- InBN2 [P-4m2]: GGA-PBEsol bulk modulus 219 GPa